First-principles data

| Formula | Space group | Case | Theory | Remark | Segregation energy at the site closest to the fault plane (negative = bound) [eV] |
|---|---|---|---|---|---|
| GaN | P63mc | Mn on Ga's site at the prismatic stacking fault on (11-20), with a shift of 1/2[1-101], charge -1 | HSE06 on r2SCAN geometries | not checked against measurements | -0.203 |